DFT results

clean cobalt (0001) surface, ordered monolayer of the alcohol C8H18O (R-OH → RO* + ½ H2, R = octyl), 4.76 molecules per square nanometre, with 1 in the computational cell | rev-vdW-DF2 (remark: not checked against measurements; uncertain by about 0.2 μB) | adsorption-induced change in the spin magnetic moment of the ferromagnetic slab: 0.0 μB per molecule